According to hybrid DFT (HSE06), O vacancy decorated with 2 H atoms near the amorphous HfO2/amorphous SiO2 interface (5.5 Å into the amorphous SiO2 from interface 1) (remark: one site in one model; one charge is only metastable; the passivant doesn't stay bonded at the defect; its depth differs with its charge; this method missed its lab check) has a transition level above valence band of amorphous HfO2 (+3/+2) of -0.81 eV.
According to DFT (r2SCAN), V_O with added H near the a-HfO2/a-Al2O3 interface (5.0 Å into the amorphous Al2O3 from interface 1) (remark: one site in one model; one charge is only metastable; the glass itself may hold the carrier; the passivant doesn't stay bonded at the defect; includes a wider rearrangement of the stack; an unsure charge correction; its depth differs with its charge; the same calculation in HSE06 missed its lab check) has a transition level above valence band of amorphous HfO2 (+3/+2) of 5.10 eV.